DFT results

According to r2SCAN, Ca3Pd7Si4 (C2/m) has a lowest principal value of ρe-ph at 300 K from the r2SCAN functional of 35.29 μΩ·cm.

According to r2SCAN, Pd3Te4 (No. 12) has a lowest principal value of ρe-ph at 300 K from the r2SCAN functional of 28.70 μΩ·cm.

According to r2SCAN, TiMoB (No. 63) has a lowest principal value of ρe-ph at 300 K from the r2SCAN functional of 7.29 μΩ·cm, a r2SCAN electrical resistivity anisotropy ratio (max/min) of 4.49, a r2SCAN electron-phonon resistivity at 77 K in the Ziman approximation of 0.82 μΩ·cm, a temperature coefficient of the phonon-limited resistivity at 300 K in r2SCAN of 0.431 % per K, a Drude momentum relaxation time at T = 300 K calculated with r²SCAN of 17.4 fs and a plasma energy ħω_p (r2SCAN) of 5.09 eV.

According to r2SCAN, Y3Bi2Te (Immm) has a lowest principal value of ρe-ph at 300 K from the r2SCAN functional of 22.85 μΩ·cm.

At the r2SCAN level, Ti2AlB2 (P-6m2) shows a lowest principal value of ρe-ph at 300 K from the r2SCAN functional of 10.96 μΩ·cm, a r2SCAN electrical resistivity anisotropy ratio (max/min) of 2.74, a r2SCAN electron-phonon resistivity at 77 K in the Ziman approximation of 0.81 μΩ·cm, a temperature coefficient of the phonon-limited resistivity at 300 K in r2SCAN of 0.439 % per K, a Drude momentum relaxation time at T = 300 K calculated with r²SCAN of 22.6 fs and a plasma energy ħω_p (r2SCAN) of 3.95 eV.

At the r2SCAN level, Na2CdPb (F-43m) shows a lowest principal value of ρe-ph at 300 K from the r2SCAN functional of 22.41 μΩ·cm.

According to r2SCAN, CuAgZn2 (Fm-3m) has a lowest principal value of ρe-ph at 300 K from the r2SCAN functional of 7.97 μΩ·cm, a r2SCAN electrical resistivity anisotropy ratio (max/min) of 1.00, a r2SCAN electron-phonon resistivity at 77 K in the Ziman approximation of 1.79 μΩ·cm, a temperature coefficient of the phonon-limited resistivity at 300 K in r2SCAN of 0.341 % per K, a Drude scattering time τ at 300 K of 6.45 fs and a plasma energy ħω_p (r2SCAN) of 9.76 eV.

At the r2SCAN level, Zr3Tc2Zn (P-3m1) shows a lowest principal value of ρe-ph at 300 K from the r2SCAN functional of 18.09 μΩ·cm, a r2SCAN electrical resistivity anisotropy ratio (max/min) of 1.01, a r2SCAN electron-phonon resistivity at 77 K in the Ziman approximation of 2.68 μΩ·cm, a temperature coefficient of the phonon-limited resistivity at 300 K in r2SCAN of 0.364 % per K, a Drude momentum relaxation time at T = 300 K calculated with r²SCAN of 16.2 fs and a plasma energy ħω_p (r2SCAN) of 4.08 eV.

According to r2SCAN, La4SnTe3 (P2/c) has a lowest principal value of ρe-ph at 300 K from the r2SCAN functional of 29.22 μΩ·cm, a r2SCAN electrical resistivity anisotropy ratio (max/min) of 1.13, a r2SCAN electron-phonon resistivity at 77 K in the Ziman approximation of 6.27 μΩ·cm, a temperature coefficient of the phonon-limited resistivity at 300 K in r2SCAN of 0.346 % per K, a Drude scattering time τ at 300 K of 13.1 fs and a plasma energy ħω_p (r2SCAN) of 3.45 eV.

At the r2SCAN level, Zr4AlN2 (No. 63) shows a lowest principal value of ρe-ph at 300 K from the r2SCAN functional of 21.98 μΩ·cm.

At the r2SCAN level, Rb2Sb3Te6 (No. 12) shows a lowest principal value of ρe-ph at 300 K from the r2SCAN functional of 77.55 μΩ·cm.

At the r2SCAN level, Hf2ZrO (No. 9) shows a lowest principal value of ρe-ph at 300 K from the r2SCAN functional of 33.13 μΩ·cm.

At the r2SCAN level, Hf2ZrC2 (C2/m) shows a lowest principal value of ρe-ph at 300 K from the r2SCAN functional of 17.30 μΩ·cm, a r2SCAN electrical resistivity anisotropy ratio (max/min) of 1.80, a r2SCAN electron-phonon resistivity at 77 K in the Ziman approximation of 2.10 μΩ·cm, a temperature coefficient of the phonon-limited resistivity at 300 K in r2SCAN of 0.448 % per K, a Drude momentum relaxation time at T = 300 K calculated with r²SCAN of 17.8 fs and a plasma energy ħω_p (r2SCAN) of 3.65 eV.

At the r2SCAN level, Ho6ScSe8 (No. 225) shows a lowest principal value of ρe-ph at 300 K from the r2SCAN functional of 35.71 μΩ·cm.

At the r2SCAN level, HoPtGa (No. 62) shows a lowest principal value of ρe-ph at 300 K from the r2SCAN functional of 25.95 μΩ·cm.

According to r2SCAN, Lu3Pt2Ga9 (No. 44) has a lowest principal value of ρe-ph at 300 K from the r2SCAN functional of 29.40 μΩ·cm, a r2SCAN electrical resistivity anisotropy ratio (max/min) of 2.67, a r2SCAN electron-phonon resistivity at 77 K in the Ziman approximation of 10.18 μΩ·cm, a temperature coefficient of the phonon-limited resistivity at 300 K in r2SCAN of 0.346 % per K, a Drude scattering time τ at 300 K of 7.25 fs and a plasma energy ħω_p (r2SCAN) of 3.67 eV.

At the r2SCAN level, Li2AgGa2 (No. 166) shows a lowest principal value of ρe-ph at 300 K from the r2SCAN functional of 10.03 μΩ·cm, a r2SCAN electrical resistivity anisotropy ratio (max/min) of 1.34, a r2SCAN electron-phonon resistivity at 77 K in the Ziman approximation of 1.98 μΩ·cm, a temperature coefficient of the phonon-limited resistivity at 300 K in r2SCAN of 0.360 % per K, a Drude momentum relaxation time at T = 300 K calculated with r²SCAN of 10.0 fs and a plasma energy ħω_p (r2SCAN) of 6.70 eV.

According to r2SCAN, MgNi3Si2 (No. 194) has a lowest principal value of ρe-ph at 300 K from the r2SCAN functional of 8.43 μΩ·cm.

At the r2SCAN level, LaPt2B (No. 180) shows a lowest principal value of ρe-ph at 300 K from the r2SCAN functional of 35.75 μΩ·cm.

According to r2SCAN, C15 LaNi2 (No. 227) has a lowest principal value of ρe-ph at 300 K from the r2SCAN functional of 32.31 μΩ·cm.

At the r2SCAN level, Dy4Bi3Te (No. 139) shows a lowest principal value of ρe-ph at 300 K from the r2SCAN functional of 25.11 μΩ·cm.

According to r2SCAN, Na3Hg4Tl2 (No. 66) has a lowest principal value of ρe-ph at 300 K from the r2SCAN functional of 15.83 μΩ·cm.

At the r2SCAN level, Hf3BN2 (No. 63) shows a lowest principal value of ρe-ph at 300 K from the r2SCAN functional of 19.06 μΩ·cm, a r2SCAN electrical resistivity anisotropy ratio (max/min) of 5.78, a r2SCAN electron-phonon resistivity at 77 K in the Ziman approximation of 3.38 μΩ·cm, a temperature coefficient of the phonon-limited resistivity at 300 K in r2SCAN of 0.426 % per K, a Drude momentum relaxation time at T = 300 K calculated with r²SCAN of 8.1 fs and a plasma energy ħω_p (r2SCAN) of 4.65 eV.

According to r2SCAN, Nd3CuGa3 (C2/m) has a lowest principal value of ρe-ph at 300 K from the r2SCAN functional of 108.60 μΩ·cm.

According to r2SCAN, HfPd5 (No. 65) has a lowest principal value of ρe-ph at 300 K from the r2SCAN functional of 5.71 μΩ·cm.

According to r2SCAN, Ta5W5Mo2 (No. 12) has a lowest principal value of ρe-ph at 300 K from the r2SCAN functional of 7.22 μΩ·cm.

According to r2SCAN, hafnium tin carbide MAX phase (No. 194) has a lowest principal value of ρe-ph at 300 K from the r2SCAN functional of 12.80 μΩ·cm.

At the r2SCAN level, Mg2ZnAl3 (P63/mmc) shows a lowest principal value of ρe-ph at 300 K from the r2SCAN functional of 9.44 μΩ·cm, a r2SCAN electrical resistivity anisotropy ratio (max/min) of 1.60, a r2SCAN electron-phonon resistivity at 77 K in the Ziman approximation of 1.51 μΩ·cm, a temperature coefficient of the phonon-limited resistivity at 300 K of 0.375 % per K, a Drude momentum relaxation time at T = 300 K calculated with r²SCAN of 9.9 fs and a plasma energy ħω_p (r2SCAN) of 6.78 eV.

According to r2SCAN, Ti2NCl2 MXene has a lowest principal value of ρe-ph at 300 K from the r2SCAN functional of 22.22 μΩ·cm.

According to r2SCAN, MgHfB4 (No. 191) has a lowest principal value of ρe-ph at 300 K from the r2SCAN functional of 6.46 μΩ·cm.

According to r2SCAN, Ta6GaC4 (No. 63) has a lowest principal value of ρe-ph at 300 K from the r2SCAN functional of 56.11 μΩ·cm.

At the r2SCAN level, Ti4GeSi7 (No. 24) shows a lowest principal value of ρe-ph at 300 K from the r2SCAN functional of 13.24 μΩ·cm.